First-principles data

A C atom (bonded to H and C, and to 3 Ru of the surface; one of 2 alike) of intact adsorbed C2H2 on clean Ru(0001) (0.99 nm⁻² coverage) was studied in PBEsol ΔSCF on r2SCAN+rVV10 geometries (remark: not checked against measurements), where its C 1s binding energy plus the adsorbate-free surface's work function, minus the 1s binding energy of C bonded to H and C in gas-phase C$_{2}$H$_{2}$ equals -2.22 eV. A C atom (in C2H6Al; bonded to 3 H and Al; one of 2 alike) of reacted AlMe3 (split into C2H6Al (on O) and CH3 (on Si)) on amorphous SiO$_{2}$ with a surface Si-CH$_{3}$ density of 4.1 nm⁻² (0.69 nm⁻² coverage) was studied in PBEsol ΔSCF on r2SCAN+rVV10 geometries (remark: not checked against measurements; one small patch, and a learned potential made the glass; other products may be lower), where its C 1s XPS chemical shift vs. gas-phase Al(CH3)3 (its C bonded to 3 H and Al) equals -0.54 eV. A C atom (in CH3; bonded to 3 H, and to Si of the surface; one of 2 alike) of reacted InMe3 (split into CH3In (on Si) and 2 × CH3 (on Si)) on p(2×2) asymmetric-dimer reconstruction of clean Si(100) (0.85 nm⁻² coverage) was studied in r2SCAN ΔSCF on r2SCAN+rVV10 geometries (remark: not checked against measurements; other products may be lower), where its shift in carbon 1s binding energy from that of carbon bonded to 3 H and In in trimethylindium vapour equals -0.35 eV, its initial-state part of the C 1s shift (relative to C bonded to 3 H and In in gaseous InMe3) equals 1.19 eV and its final-state (screening) part of the C 1s shift (relative to C bonded to 3 H and In in gaseous InMe3) equals -1.54 eV. Within r2SCAN ΔSCF on r2SCAN+rVV10 geometries, a C atom (in CH3; bonded to 3 H, and to 3 Mo of the surface) of the adsorbed product of the step AlMe3 → AlMe2* + Me* on clean Mo(110) (0.89 nm⁻² coverage) (remark: not checked against measurements; the product may have lower forms) is found to have a C 1s binding energy shift relative to C bonded to 3 H and Al in gas-phase trimethylaluminum, with the work function of the adsorbate-free surface added of -0.57 eV, an initial-state part of the C 1s shift (relative to C bonded to 3 H and Al in gaseous AlMe3, after adding the adsorbate-free surface's work function) of 2.64 eV and a final-state (screening) part of the C 1s shift (relative to C bonded to 3 H and Al in gaseous AlMe3, after adding the adsorbate-free surface's work function) of -3.21 eV. Within HSE06 ΔSCF on r2SCAN+rVV10 geometries, a C atom (bonded to 3 H and S) of intact adsorbed MeSH on amorphous Al2O3 with 7.2 OH per nm² (coverage 0.90 per nm²) (remark: not checked against measurements; one small patch, and a learned potential made the glass; the surface is metastable, as it has a lower form) is found to have a core-level C 1s binding-energy shift (relative to C bonded to 3 H and S in gaseous MeSH) of -0.47 eV. A C atom (bonded to H and 2 C; one of 3 alike) of intact adsorbed pyridine on bare monoclinic HfO2(-111) (coverage 0.76 per nm²) was studied in PBEsol ΔSCF on r2SCAN+rVV10 geometries (remark: not checked against measurements), where its core-level C 1s binding-energy shift (relative to C bonded to H and 2 C in gaseous pyridine, 1.39 and 1.39 Å from its heavy neighbours) equals 0.12 eV. A C atom (in C2CoNO3; bonded to O and Co) of reacted Co(CO)3(NO) (split into C2CoNO3 (on Al and Ru) and CO (on Ru)) on RuAl(110) (clean surface) (1.00 nm⁻² coverage) was studied in PBEsol ΔSCF on r2SCAN+rVV10 geometries (remark: not checked against measurements; other products may be lower), where its carbon 1s binding energy plus the work function of the adsorbate-free surface, relative to the 1s binding energy of carbon bonded to oxygen and cobalt in Co(CO)$_{3}$(NO) vapor equals -3.25 eV. Within PBEsol ΔSCF on r2SCAN+rVV10 geometries, a C atom (in C2F3O; bonded to O and C, and to Co of the surface) of reacted CF3COOH (split into OH (on Co and Si) and C2F3O (on Co and Si)) on adsorbate-free CoSi$_{2}$(111) cut to expose an intact Si-Co-Si sandwich layer (0.91 nm⁻² coverage) (remark: not checked against measurements; other products may be lower) is found to have a work-function-corrected C 1s BE shift (adsorbate-free surface Φ added) relative to C bonded to 2 O and C in gas-phase CF$_{3}$COOH of -5.88 eV. A C atom (in C6H15InN; bonded to 2 H, C and In) of reacted (3-dimethylaminopropyl)dimethylindium (split into C6H15InN (on Cu) and CH3 (on Cu)) on clean Cu(111) (1.14 nm⁻² coverage) was studied in r2SCAN ΔSCF on r2SCAN+rVV10 geometries (remark: not checked against measurements; other products may be lower), where its core-level C 1s binding-energy shift (relative to C bonded to 2 H, C and In in gaseous InMe2(dmp), after adding the adsorbate-free surface's work function) equals -0.34 eV, its initial-state part of the C 1s shift (relative to C bonded to 2 H, C and In in gaseous InMe2(dmp), after adding the adsorbate-free surface's work function) equals 1.68 eV and its final-state (screening) part of the C 1s shift (relative to C bonded to 2 H, C and In in gaseous InMe2(dmp), after adding the adsorbate-free surface's work function) equals -2.02 eV. Within PBEsol ΔSCF on r2SCAN+rVV10 geometries, a C atom (bonded to N and 2 C; C-N 1.36 Å, C-C 1.40 to 1.41 Å) of intact adsorbed benzotriazole on Ir(111)-(2×2)-O (θ = 1/4, fcc sites) (0.98 nm⁻² coverage) (remark: not checked against measurements) is found to have a core-level C 1s binding-energy shift (relative to C bonded to N and 2 C in gaseous benzotriazole, 1.38, 1.40 and 1.41 Å from its heavy neighbours, after adding the adsorbate-free surface's work function) of -0.17 eV. Within PBEsol ΔSCF on r2SCAN+rVV10 geometries, a C atom (in C2H5; bonded to 3 H and C) of reacted ZnEt2 (split into C2H5Zn (on O) and C2H5 (on In)) on clean amorphous InGaZnO$_{4}$ (0.86 nm⁻² coverage) (remark: not checked against measurements; one small patch, and a learned potential made the glass; other products may be lower) is found to have a core-level C 1s binding-energy shift (relative to C bonded to 3 H and C in gaseous ZnEt2) of 0.10 eV. C on S's site next to a vacancy of S in 2H-MoS2 (P63/mmc) (2H polytype, at the measured lattice, charge 0, atom: C with 3 Mo at 1.96 Å, part of the defect) was studied in r2SCAN ΔSCF (remark: such values missed their lab check), where its ΔE$_{B}$(C 1s) relative to C_S (q = -2) equals 1.76 eV, its C 1s initial-state CLS vs. C_S (q = -2) equals 1.42 eV and its final-state contribution to the C 1s core-level shift relative to C on the S site in charge state -2 equals 0.34 eV.